First-principles data

When trigonal magnesium nickel oxide Mg2NiO3 (P-3m1) is calculated with r²SCAN+U, the first-order pressure coefficient of the electronic gap is 7.8 meV/GPa, the calculated dE_g/d ln V is -1.41 eV, the log-log slope of magnetic moment versus volume is -0.01 and the bulk modulus B is 181 GPa. We ran r2SCAN meta-GGA on orthorhombic Ta3Mo intermetallic (Immm) and found that its bulk elastic modulus is 218 GPa. We ran r²SCAN+rVV10 on rhombohedral strontium calcium nitride SrCa2N (R-3m) and found that its avg. Bader vol. (Sr) is 60.5 Å^3, its avg. Bader vol. (Ca) is 17.1 Å^3 and its avg. Bader vol. (N) is 24.0 Å^3. When orthorhombic cobalt nickel silicide Co2NiSi2 (Pmma) is calculated with r2SCAN meta-GGA, the Vzz(Ni) is 2.56 ×10²¹ V/m², the asymmetry parameter of the electric field gradient at Ni is 0.48, the magnitude of e²qQ/h at the Ni site is 10.0 MHz and the highest pure quadrupole resonance frequency of nickel is 5.20 MHz. We ran r2SCAN meta-GGA on orthorhombic Mg2Ni2Al intermetallic (Immm) and found that its bulk elastic modulus is 94 GPa. When tetragonal molybdenum chromium germanide MoCr2Ge (P4_2/mmc) is calculated with r2SCAN meta-GGA, the D(EF) is 0.60 per eV per atom. We ran r2SCAN meta-GGA on hexagonal zirconium cobalt silicide Zr2Co3Si (P6_3/mmc) and found that its avg. Bader vol. (Zr) is 13.2 Å^3, its avg. Bader vol. (Co) is 13.7 Å^3 and its avg. Bader vol. (Si) is 14.2 Å^3. We ran HSE06 hybrid DFT on orthorhombic copper(II) tantalate (Pmmm) and found that its calculated electronic band gap is 3.2 eV. As measured, CuTa2O6 (phase not stated) has a band gap of 2.4 eV. We ran r2SCAN meta-GGA on orthorhombic Y2CuGa3 intermetallic (Pmm2) and found that its Drude plasma frequency is 4.78 eV, its root-mean-square Fermi velocity is 5.82 ×10⁵ m/s, its ρ·λ is 13.2 ×10⁻¹⁶ Ω m², its ħω_p,min is 3.94 eV, its highest plasma frequency ωp in any direction is 6.05 eV and its resistivity × MFP along the best axis is 8.00 ×10⁻¹⁶ Ω m². We ran r2SCAN meta-GGA on Nb2RhAu (P4/mmm) and found that its imaginary dielectric function ε2 (interband only) at 3 eV is 17 and its imaginary dielectric function ε2 (interband only) at 5 eV is 11. We ran r²SCAN+rVV10 on C6H4N2O7U (C2) and found that its me*[010] is 37 m0. When tetragonal Sr2NiAsN (P4/mmm) is calculated with r2SCAN meta-GGA, the Vzz(N) is -3.44 ×10²¹ V/m², the asymmetry parameter of the electric field gradient at N is 0.00, the magnitude of e²qQ/h at the N site is 1.70 MHz and the highest pure quadrupole resonance frequency of nitrogen is 1.27 MHz.